Simulation summary

formula  case  method  ionisation energy [eV]
Zn3CdS4  (11-20)-cut slab, about 8 Å thick (on the ordered crystal's own axes), with Se for the outermost S  DFT-PBE  6.1